Calculated properties

Compound & Symmetry & Case & measured & Method & Remark & Result \\
\hline
magnesium hafnium oxide (Mg$_{3}$Hf$_{2}$O$_{7}$) & Cmc2$_{1}$, orthorhombic & - & - & r²SCAN & - & density 6.724 g/cm³; mean distance to the nearest neighbour 2.015 Å; lattice constant a 18.49 Å; lattice constant b 5.324 Å; lattice constant c 5.437 Å; mean distance from the Hf site to its 6 nearest neighbours 2.076 Å \\
Cd3SSe2 & Immm & - & - & r²SCAN & - & density 6.577 g/cm³; mean distance to the nearest neighbour 2.778 Å; lattice constant a 3.969 Å; lattice constant b 5.624 Å; lattice constant c 11.93 Å; mean distance from the Cd site to its 6 nearest neighbours 2.811 Å \\
ordered Mo$_{0.25}$W$_{0.75}$ & Ama2, orthorhombic & - & - & r²SCAN & - & density 16.66 g/cm³; mean distance to the nearest neighbour 2.599 Å; lattice constant a 5.069 Å; lattice constant b 7.136 Å; lattice constant c 7.137 Å; mean distance from the Mo site to its 14 nearest neighbours 2.938 Å \\
hafnium zirconium niobium oxide (Hf$_{2}$ZrNbO$_{8}$) & R3m, rhombohedral & - & - & r²SCAN & - & density 8.645 g/cm³; mean distance to the nearest neighbour 2.176 Å; lattice constant a 3.565 Å; lattice constant c 35.04 Å; mean distance from the Nb site to its 8 nearest neighbours 2.166 Å \\
SrC$_{2}$N$_{2}$Se$_{2}$ & C2/c, monoclinic & - & - & r²SCAN & - & density 3.381 g/cm³; mean distance to the nearest neighbour 1.567 Å; lattice constant a 10.45 Å; lattice constant b 6.790 Å; lattice constant c 8.240 Å; β of the conventional cell 90.13 ° \\
MnRu$_{3}$ intermetallic & P4/mmm, tetragonal & - & - & PBEsol & doubtful & density 11.73 g/cm³; mean distance to the nearest neighbour 2.565 Å; lattice constant a 2.636 Å; lattice constant c 7.297 Å; mean distance from the Ru site to its 8 nearest neighbours 2.611 Å \\
ordered WSe$_{0.5}$Te$_{1.5}$ & P-6m2, hexagonal & P3m1 atomic arrangement with 0% mixed pairs & - & rev-vdW-DF2 & - & density 9.501 g/cm³; mean distance to the nearest neighbour 2.691 Å; lattice constant a 3.473 Å; lattice constant c 27.75 Å \\
L10 iron palladium & - & - & a = 2.73, c = 3.73 Å (L1_0, small primitive tetragonal cell) & PBE & - & density 9.740 g/cm³; mean distance to the nearest neighbour 2.687 Å; lattice constant a 2.709 Å; lattice constant c 3.770 Å; mean distance from the Pd site to its 12 nearest neighbours 2.695 Å \\
Hf2ZrSnO8 & Pmm2 & - & - & PBEsol & - & density 8.682 g/cm³; mean distance to the nearest neighbour 2.050 Å; lattice constant a 3.563 Å; lattice constant b 3.568 Å; lattice constant c 10.46 Å; mean distance from the Sn site to its 4 nearest neighbours 2.057 Å \\
titanium dioxide (TiO$_{2}$) & P3$_{2}$21, trigonal & - & TiO2 (phase not stated): density 4170 kg/m³, or 4.17 g/cm³ (rhombic form) & PBEsol & - & density 2.252 g/cm³; mean distance to the nearest neighbour 1.806 Å; lattice constant a 5.706 Å; lattice constant c 6.266 Å; mean distance from the Ti site to its 4 nearest neighbours 1.806 Å \\
silver lead titanium oxide (Ag$_{2}$PbTiO$_{4}$) & I-4m2, tetragonal & - & - & PBE & - & density 7.732 g/cm³; mean distance to the nearest neighbour 2.162 Å; lattice constant a 4.482 Å; lattice constant c 11.44 Å; mean distance from the Ag site to its 4 nearest neighbours 2.342 Å \\
SbB$_{3}$N$_{4}$ & Pmm2, orthorhombic & - & - & PBE+D3(BJ) & - & density 3.329 g/cm³; mean distance to the nearest neighbour 1.482 Å; lattice constant a 2.637 Å; lattice constant b 6.454 Å; lattice constant c 6.161 Å; mean distance from the Sb site to its 3 nearest neighbours 2.242 Å \\